First-principles data

Formula; Symmetry; System; Method; Remark; Result
ScPbPCl2; P-6m2; -; GLLB-SC; -; hole mass (harmonic mean over directions) 1.312 m_e
Hf2ZrSi3N8; No. 1; -2% biaxial strain in the (010) plane; PBEsol; -; "hole mass (harmonic mean over directions) 1.472 m_e; energy relative to the unstrained cell 9.374 meV/atom; mean in-plane stress, positive in tension -6.670 GPa"
gallium aluminum phosphide Ga5AlP6; No. 156; -; PBEsol; -; hole mass (harmonic mean over directions) 0.258 m_e
tungsten molybdenum oxide W3MoO12; No. 107; -2.4% biaxial strain in the (001) plane; PBEsol; doubtful; hole mass (harmonic mean over directions) 1.550 m_e